| formula | symmetry | case | method | remark | result |
|---|---|---|---|---|---|
| Ga3Al3N2As4 | P3m1 | - | HSE06 | - | computed band gap 0.0 eV |
| MgZn3Se4 | P-43m, No. 215 | - | LDA | - | K0 64 GPa |
| MgTiAuPd | F-43m, No. 216 | - | PBEsol | without LO-TO splitting | top zone-centre optical mode 280 cm⁻¹ |
| Mg2HfTiO6 | R3, No. 146 | +1.5% uniaxial strain along [0001], other dimensions held | r2SCAN-L | - | computed band gap 3.6 eV |
| TaNbPd2 | P4mm, No. 99 | - | r2SCAN+SOC | - | average DOS within approximately ±0.2 eV of the Fermi level 0.633 states/eV per atom; mean Fermi velocity ⟨vF⟩ 4.082 10⁵ m/s |
| Hf2GaSb3 | P-4m2, No. 115 | at 6 GPa | HSE06 | without LO-TO splitting | top zone-centre optical mode 220 cm⁻¹ |
| YAsO3 | R3m, No. 160 | - | r2SCAN | - | heat of formation -2.6 eV per atom |
| Cu2HfP2 | P-3m1 | - | PET-MAD-S 1.6 (machine-learned potential) | - | lowest q = 0 optical phonon frequency ν_opt (minus sign if imaginary) 104.7 cm⁻¹ |